First-principles data

* trigonal BiAlTeO6 (No. 149), temperature: 300: Boltzmann equation in PET-MAD, on a structure that the potential relaxed and DFT didn't Tr(κ_L)/3 at 300 K (BTE, ML interatomic potential) 6.52 W m-1 K-1, largest principal value of the lattice thermal conductivity tensor at 300 K (machine learning interatomic potential, phonon BTE) 7.31 W m-1 K-1, κ_L along the lowest-κ direction at 300 K (MLIP, BTE) 4.96 W m-1 K-1, κ_ph anisotropy ratio (max/min, 300 K, MLFF + BTE) 1.47, MLIP-BTE average κ_lat at 300 K with no isotope scattering 6.56 W m-1 K-1, mean relative phonon linewidth at 300 K (BTE, machine-learning potential) 1.19 %
* rhombohedral Fe3GaGeTe3 (No. 160): r2SCAN B_0 32 GPa
* rhombohedral Te3Se4 (No. 166): r²SCAN+rVV10 ω_p (E ∥ a) 9.81 eV, plasma frequency ω_p along b 9.81 eV, c-axis plasma frequency 7.81 eV, maximum directional plasma frequency ω_p,max 9.81 eV
* rhombohedral LiBeN (No. 160): vdW-DF3-opt2 magnetic moment 0.00 μB/atom